Calculated properties

At the transition-state theory on PBEsol with r2SCAN+rVV10's prefactor level, a single Al adatom on the Al_0.75Cu_0.25 surface alloy on Al(111) (alloyed in the top layer only) (remark: not checked against measurements; the added element's arrangement is assumed; the prefactor is assumed, and may be tenfold off) shows a rate constant k_ex(25 °C) per path for exchange with a surface atom of 1.5e+07 s⁻¹, a rate constant k_ex(100 °C) per path for exchange with a surface atom of 2e+08 s⁻¹, a rate constant k_ex(250 °C) per path for exchange with a surface atom of 4.1e+09 s⁻¹ and a rate constant k_ex(400 °C) per path for exchange with a surface atom of 2.2e+10 s⁻¹.